LAK on r²SCAN geometries gives a Zn atom (bonded to 3 O; to 4 O without the defect; 1.70 Å from the defect) at an O vacancy (charge 0; the missing O was bonded to 1 Ga and 2 Zn; nearest metals Ga at 1.6 Å, Zn at 1.7 Å, Zn at 1.8 Å, In at 3.0 Å and Ga at 3.4 Å) in amorphous mixed oxide of indium, gallium and zinc in the atomic proportions 5:1:3 (remark: such values missed their lab check; a learned potential made the glass) a ⁶⁷Zn quadrupolar coupling constant C_Q of 15.0 MHz.
r²SCAN gives a Zn atom (bonded to 4 O; 2.92 Å from the defect) at interstitial H (charge -1; as a hydroxyl; nearest metals Zn at 2.5 Å, In at 2.6 Å, In at 2.6 Å, Zn at 2.9 Å and Ga at 3.0 Å) in amorphous In-Ga-Zn oxide (In:Ga:Zn = 2:2:1) (remark: such values missed their lab check; a learned potential made the glass; metals trap two of the electrons, and in HSE06 such forms are almost never as stable as charge +1; includes a lasting rearrangement of the glass) a ⁶⁷Zn quadrupolar coupling constant C_Q of 6.9 MHz and a η (EFG) of 0.37.
r²SCAN gives a Zn atom (bonded to 4 O; 3.98 Å from the defect) at an O vacancy holding one H (charge +1; as H on metal; the missing O was bonded to 3 Ga and 1 Zn; nearest metals Ga at 2.1 Å, Zn at 2.2 Å, Ga at 2.4 Å, Ga at 2.5 Å and Ga at 3.1 Å) in amorphous InGaZnO4 with a low mass density of 5.53 g cm⁻³ (remark: such values missed their lab check; a learned potential made the glass; the structure isn't a minimum in HSE06) a ⁶⁷Zn quadrupolar coupling constant C_Q of -27.1 MHz and a η (EFG) of 0.80.
LAK on r²SCAN geometries predicts that a Zn atom (with a share of the trapped electrons; neighbours O at 1.90, 1.94 and 1.99 Å; nearest metal In at 2.66 Å; 2.36 Å from the defect) at interstitial H (charge -1; as a hydroxyl; nearest metals Zn at 2.4 Å, Zn at 2.4 Å, In at 2.5 Å, In at 2.6 Å and Zn at 3.4 Å) in a-InZnO (In:Zn = 1:3) (remark: such values missed their lab check; a learned potential made the glass; it may ionize in a larger cell; metals trap two of the electrons, and in HSE06 such forms are almost never as stable as charge +1) has a ⁶⁷Zn quadrupolar coupling constant C_Q of 34.7 MHz and a η (EFG) of 0.18.
LAK on r²SCAN geometries predicts that a Zn atom (bonded to 4 O; 2.73 Å from the defect) at interstitial H (charge -1; as a hydroxyl; nearest metals Zn at 2.6 Å, Zn at 2.6 Å, Zn at 2.6 Å, Zn at 2.7 Å and Zn at 2.7 Å) in a-GaZnO (Ga:Zn = 2:1) (remark: such values missed their lab check; a learned potential made the glass; metals trap two of the electrons, and in HSE06 such forms are almost never as stable as charge +1; includes a lasting rearrangement of the glass) has a ⁶⁷Zn quadrupolar coupling constant C_Q of 30.8 MHz.
LAK on r²SCAN geometries gives a Zn atom (bonded to 4 O; 3.32 Å from the defect) at an O vacancy (charge 0; the missing O was bonded to 2 In and 3 Zn; nearest metals Zn at 1.7 Å, In at 2.0 Å, Zn at 2.2 Å, Zn at 2.6 Å and In at 2.6 Å) in a-InZnO (In:Zn = 1:1) (remark: such values missed their lab check; a learned potential made the glass) a ⁶⁷Zn quadrupolar coupling constant C_Q of 16.4 MHz.
HSE06 on r²SCAN geometries gives a Zn atom (neighbours O at 1.90, 1.90, 2.04 and 2.22 Å; nearest metal Zn at 2.88 Å; 2.04 Å from the defect) at an O vacancy (charge +2; the missing O was bonded to 1 In and 3 Zn; nearest metals Zn at 2.0 Å, In at 2.3 Å, Zn at 2.4 Å, Zn at 2.5 Å and In at 3.6 Å) in amorphous mixed oxide of indium, gallium and zinc in the atomic proportions 5:1:6 (remark: such values missed their lab check; a learned potential made the glass) a ⁶⁷Zn quadrupolar coupling constant C_Q of 52.0 MHz and a η (EFG) of 0.48.
LAK on r²SCAN geometries predicts that a Zn atom (bonded to 3 O; to 4 O without the defect; 1.81 Å from the defect) at an O vacancy holding one H (charge -1; as H on metal; the missing O was bonded to 1 Ga and 2 Zn; nearest metals Ga at 1.5 Å, Zn at 1.7 Å, Zn at 1.8 Å, Zn at 2.7 Å and Ga at 3.3 Å) in amorphous In-Ga-Zn oxide (In:Ga:Zn = 1:3:6) (remark: such values missed their lab check; a learned potential made the glass; metals trap two of the electrons, and in HSE06 such forms are almost never as stable as charge +1) has a ⁶⁷Zn quadrupolar coupling constant C_Q of -33.9 MHz.
r²SCAN gives a Zn atom (bonded to 4 O at 1.94 to 2.06 Å) in a-GaZnO (Ga:Zn = 1:5) (defect-free, melt-quenched sample 2) (remark: such values missed their lab check; a learned potential made the glass) a ⁶⁷Zn quadrupolar coupling constant C_Q of 28.8 MHz and a η (EFG) of 0.33.
HSE06 on r²SCAN geometries gives a Zn atom (bonded to 4 O; 3.78 Å from the defect) at an O vacancy holding one H (charge +1; as H on metal; the missing O was bonded to 1 In, 1 Ga and 1 Zn; nearest metals Zn at 1.7 Å, In at 2.1 Å, Ga at 2.5 Å, Ga at 3.0 Å and Zn at 3.6 Å) in amorphous mixed oxide of indium, gallium and zinc in the atomic proportions 2:1:1 (remark: such values missed their lab check; a learned potential made the glass; includes a lasting rearrangement of the glass) a ⁶⁷Zn quadrupolar coupling constant C_Q of -21.1 MHz.
r²SCAN predicts that a Zn atom (bonded to 4 O; 2.57 Å from the defect) at an O vacancy (charge 0; the missing O was bonded to 1 In, 1 Ga and 2 Zn; nearest metals Zn at 1.5 Å, Ga at 1.7 Å, In at 1.9 Å, Zn at 2.6 Å and Zn at 3.6 Å) in amorphous mixed oxide of indium, gallium and zinc in the atomic proportions 2:1:2 (remark: such values missed their lab check; a learned potential made the glass) has a ⁶⁷Zn quadrupolar coupling constant C_Q of 33.5 MHz and a η (EFG) of 0.30.
r²SCAN with semicore states predicts that a Zn atom (bonded to 4 O at 1.86 to 2.15 Å) in amorphous mixed oxide of indium, gallium and zinc in the atomic proportions 1:2:1 (defect-free, melt-quenched sample 3) (remark: such values missed their lab check; a learned potential made the glass; the sign means little, as η is near 1) has a ⁶⁷Zn quadrupolar coupling constant C_Q of -42.0 MHz.
r²SCAN predicts that a Zn atom (bonded to 4 O; 3.60 Å from the defect) at an O vacancy holding one H (charge -1; as H on metal; the missing O was bonded to 1 Ga and 3 Zn; nearest metals Zn at 1.5 Å, Zn at 1.6 Å, Zn at 1.8 Å, Zn at 2.0 Å and Zn at 3.3 Å) in amorphous Ga-Zn oxide (Ga:Zn = 1:2) (remark: such values missed their lab check; a learned potential made the glass; metals trap two of the electrons, and in HSE06 such forms are almost never as stable as charge +1) has a ⁶⁷Zn quadrupolar coupling constant C_Q of -22.0 MHz and a η (EFG) of 0.64.
HSE06 on r²SCAN geometries predicts that a Zn atom (bonded to 4 O; 3.79 Å from the defect) at an O vacancy (charge 0; the missing O was bonded to 2 Ga and 1 Zn; nearest metals Ga at 1.6 Å, Ga at 1.6 Å, Zn at 2.4 Å, Zn at 3.2 Å and Zn at 3.6 Å) in amorphous mixed oxide of indium, gallium and zinc in the atomic proportions 1:1:2 (remark: such values missed their lab check; a learned potential made the glass) has a ⁶⁷Zn quadrupolar coupling constant C_Q of 14.1 MHz.
LAK on r²SCAN geometries gives a Zn atom (bonded to 4 O; 3.55 Å from the defect) at an O vacancy holding one H (charge +1; as H on metal; the missing O was bonded to 2 In and 2 Zn; nearest metals Zn at 2.0 Å, Zn at 2.1 Å, In at 2.1 Å, In at 2.4 Å and Zn at 3.4 Å) in a-InZnO (In:Zn = 1:2) (remark: such values missed their lab check; a learned potential made the glass; the sign means little, as η is near 1) a ⁶⁷Zn quadrupolar coupling constant C_Q of 20.3 MHz.
LAK on r²SCAN geometries gives a Zn atom (bonded to 4 O; 3.28 Å from the defect) at interstitial H (charge -1; as H on metal; nearest metals In at 1.8 Å, In at 2.0 Å, Ga at 2.8 Å, Zn at 3.3 Å and Zn at 3.4 Å) in amorphous mixed oxide of indium, gallium and zinc in the atomic proportions 4:2:3 (remark: such values missed their lab check; a learned potential made the glass; usually not the lowest form at this charge; includes a lasting rearrangement of the glass) a ⁶⁷Zn quadrupolar coupling constant C_Q of 27.7 MHz.
r²SCAN gives a Zn atom (bonded to 4 O at 1.92 to 2.14 Å) in amorphous mixed oxide of indium, gallium and zinc in the atomic proportions 3:1:2 (defect-free, melt-quenched sample 5) (remark: such values missed their lab check; a learned potential made the glass) a ⁶⁷Zn quadrupolar coupling constant C_Q of 26.8 MHz and a η (EFG) of 0.42.
r²SCAN with semicore states predicts that a Zn atom (bonded to 4 O at 1.94 to 1.99 Å) (the lower in coupling of 2 such) in amorphous mixed oxide of indium, gallium and zinc in the atomic proportions 1:1:4 (defect-free, melt-quenched sample 3) (remark: such values missed their lab check; a learned potential made the glass; the sign means little, as η is near 1) has a ⁶⁷Zn quadrupolar coupling constant C_Q of -12.7 MHz.
HSE06 on r²SCAN geometries predicts that a Zn atom (bonded to 4 O; 3.46 Å from the defect) at an O vacancy holding two H (charge +2; as one H on metal and a hydroxyl; the missing O was bonded to 1 In and 2 Zn; nearest metals Zn at 1.9 Å, In at 2.2 Å, Zn at 2.4 Å, In at 3.1 Å and Zn at 3.6 Å) in amorphous mixed oxide of indium, gallium and zinc in the atomic proportions 2:1:3 (remark: such values missed their lab check; a learned potential made the glass) has a ⁶⁷Zn quadrupolar coupling constant C_Q of 17.7 MHz.
r²SCAN predicts that a Zn atom (bonded to 4 O at 1.86 to 2.06 Å) in amorphous Ga-Zn oxide (Ga:Zn = 5:1) (defect-free, quenched sample 2) (remark: such values missed their lab check; a learned potential made the glass) has a ⁶⁷Zn quadrupolar coupling constant C_Q of 24.6 MHz and a η (EFG) of 0.77.
LAK on r²SCAN geometries predicts that a Zn atom (bonded to 4 O at 1.95 to 2.06 Å) in a-InZnO (In:Zn = 1:5) (defect-free, melt-quenched sample 2) (remark: such values missed their lab check; a learned potential made the glass) has a ⁶⁷Zn quadrupolar coupling constant C_Q of 9.2 MHz.